Calculated properties

r²SCAN on r²SCAN+rVV10 geometries gives an N atom (in H6NSi3; bonded to 3 Si, and to Mo of the surface) of reacted trisilylamine (split into H7NSi3 (on Mo) and 2 × H (on Mo)) on bare Mo(110) slab (coverage 0.89 per nm²) (remark: other products may be lower) a Bader charge of N (ground state) of -2.22 e, a Bader charge of N (with the core hole, counting its charge) of -1.74 e and an adsorbate's gain of Bader electrons with the core hole (which overstates the charge transfer) of 0.92.

one-shot HSE06 on r²SCAN+rVV10 orbitals and geometries predicts that an isolated slab with 5 metal-atom layers built from bulk P42/nmc Hf0.5Zr0.5O2 in the (101) orientation (indexed on a 3.6 × 3.6 × 5.2 Å cell, Hf and Zr in alternate planes, with 1 H2O taken up on each face per 45 Å² cell) (remark: this method missed its lab check; sensitive to the arrangement of H; the k-mesh can miss a band edge) has an ionisation energy (from the bulk band edge, face with the higher vacuum level) of 7.95 eV and an ionisation energy (from the bulk band edge, face with the lower vacuum level) of 7.91 eV.